Crystal  Symmetry  System  Method  Remark  Isotropic component of the ¹⁷⁷Hf hyperfine tensor [MHz]  Dipolar ¹⁷⁷Hf hyperfine coupling constant T (A∥ = a<sub>iso</sub> + 2T) [MHz]
monoclinic hafnium(IV) oxide  P2<sub>1</sub>/c  Al<sub>Hf</sub>-Al<sub>Hf</sub> pair, charge -1, spin 1/2, about C1 symmetry, nucleus: Hf with 7 O at 2.03 to 2.32 Å, 4.81 Å from the atom with the most spin  PBEsol on HSE06 geometries  this charge is never the stable one; the isotropic part lacks core polarization  2.14  0.33